Calculated properties

crystal  case  functional  remark  result
N(CH3)2 ligand loss, Mo((CH3)3CN)2(N(CH3)2)2(ads) → Mo((CH3)3CN)2(N(CH3)2)(ads) + N(CH3)2(ads), on Mo(321) with 5.4 Al atoms/nm² preadsorbed  1.67 nm² cell  harmonic transition-state theory on RPBE//rev-vdW-DF2  may be too fast, as any rise to the separated fragments isn't counted  log10 of the reaction probability per gas-surface collision at 300 °C -21.3
Cl transfer to the surface (SiCl4* → SiCl3* + Cl*) on the Si-terminated NbSi2(10-12) slab with a preadsorbed F layer of 16.3 atoms nm⁻²  1.53 nm² cell  harmonic transition-state theory on optB88-vdW//rev-vdW-DF2  the same calculation in rev-vdW-DF2 missed its lab check on clean surfaces' barriers; the layer has a lower arrangement that the search missed; the barrier may be too high, as the path starts above the reactants' lowest state; the surface itself rearranges; counts from the reactant's rearranged layer; the top may be too high, as its layer is in a higher form than the reactant's; may include a further rebuilding of the surface; may be too fast, as any rise to the separated fragments isn't counted  log10 of the reactive sticking probability at 300 °C, assuming no blocking by the layer -29.1